Simulation summary

| crystal | symmetry | method | crystal density [g cm⁻³] | mean NN distance [Å] | length of lattice vector a [Å] | c [Å] | N–neighbour distance averaged over the 4 closest atoms [Å] | P–neighbour distance averaged over the 4 closest atoms [Å] |
|---|---|---|---|---|---|---|---|---|
| Ga6PN5 | P31m | DFT (PBEsol) | 5.710 | 1.983 | 5.701 | 5.365 | 1.972 | 2.275 |